First-principles data

At the r2SCAN+D3(BJ) level, neutral N at an interstitial site in VIr$_7$ in Fm$\bar{3}$m (supercell size: 32 atoms) shows an average DOS within approximately ±0.4 eV of the Fermi level of 0.714 states/eV per atom.